compound  symmetry  case  theory  remark  ⁶⁹Ga isotropic hyperfine coupling [MHz]  ⁶⁹Ga anisotropic hyperfine parameter b (A∥ = a + 2b) [MHz]
wurtzite GaN  P63mc  F on N's site next to Fe on Ga's site, charge +1, spin 2, about Cs symmetry, nucleus: Ga with 4 N at 1.94 to 1.96 Å, 2.88 Å from the atom with the most spin, mean of 2 alike  HSE  the isotropic part lacks core polarization  9.12  0.82